We ran r2SCAN meta-GGA on Zn2Ga2Bi (space group I4/mmm) and found that its zz component of the Zn electric-field-gradient tensor in its principal axis system is -3.62 ×10²¹ V/m², its electric field gradient asymmetry η at the zinc nucleus is 0.00, its magnitude of e²qQ/h at the Zn site is 10.7 MHz, its position of the highest-frequency peak in the zinc NQR spectrum is 3.20 MHz, its zz component of the Ga electric-field-gradient tensor in its principal axis system is 1.11 ×10²¹ V/m² and its electric field gradient asymmetry η at the gallium nucleus is 0.00. When Sc6ON2 (space group C2/m) is calculated with r2SCAN meta-GGA, the number of 3d electrons per scandium atom in filled states is 1.7, the scandium 3d band centre (filled states only, Fermi level at zero) is -1.92 eV, the number of 2p electrons per oxygen atom in filled states is 5.0, the oxygen 2p band centre (filled states only, Fermi level at zero) is -6.72 eV, the number of 2p electrons per nitrogen atom in filled states is 4.2 and the nitrogen 2p band centre (filled states only, Fermi level at zero) is -4.39 eV. We ran r2SCAN meta-GGA on MoMnIrGe (space group F-43m) and found that its abs(m_spin) on Mo (SOC) is 0.96 μ_B, its abs(m_spin) on Mn (SOC) is 3.20 μ_B and its net spin magnetisation including spin-orbit coupling is 2.08 μB per formula unit. When La4PdIn (space group C2/c) is calculated with r2SCAN meta-GGA, the Fermi-level density of states is 0.87 per eV per atom.